First-principles data

compound & case & theory & remark & result \\
\hline
the reaction RuOF4* → RuOF3* + F* on Ru(0001) precovered with 11.8 Si per nm² & 1.02 nm² cell & r²SCAN+rVV10//rev-vdW-DF2 & the same calculation in rev-vdW-DF2 missed its lab check on clean surfaces' barriers; the layer has a lower arrangement that the search missed; the surface itself rearranges; further bonds break past the saddle & Ea,app (from the gas-phase reactant) -8.17 eV; ΔΔE_TS (covered − clean, each vs. gas phase) -3.08 eV \\
the reaction BH3* → BH2* + H* on Ir(111) precovered with 7.8 Cl per nm² & 1.03 nm² cell & optB88-vdW//rev-vdW-DF2 & the same calculation in rev-vdW-DF2 missed its lab check on clean surfaces' barriers; the search may have missed a lower arrangement of the layer; any barrier to entering the layer is left out; the saddle is mainly another motion than the bond's breaking; further bonds break past the saddle & Ea,app (from the gas-phase reactant) -1.53 eV \\
reaction Rh(acac)(cod)* → Rh(cyclo[CH2CH2CHCHCH2CHCHCH])(acac)* + H* on Rh(111) precovered with 23.5 B per nm² & 1.57 nm² cell, acac: acetylacetonate, cod: 1,5-cyclooctadiene & rev-vdW-DF2 & this method missed its lab check on clean surfaces' barriers; the layer has a lower arrangement that the search missed; the surface itself rearranges; the search may have missed a lower arrangement of the layer & Ea,app (from the gas-phase reactant) -0.84 eV \\
MoO2Cl2* → MoOCl2* + O* on Mo(321) precovered with 7.2 CH3/nm² & 1.11 nm² of surface per periodic cell & optB88-vdW//rev-vdW-DF2 & the same calculation in rev-vdW-DF2 missed its lab check on clean surfaces' barriers; the saddle has no imaginary mode on a rigid slab; the layer rearranges into a higher form than its reference, and a lower one may exist; the search may have missed a lower arrangement of the layer & Ea,app (from the gas-phase reactant) -3.35 eV; ΔΔE_TS (covered − clean, each vs. gas phase) 2.45 eV \\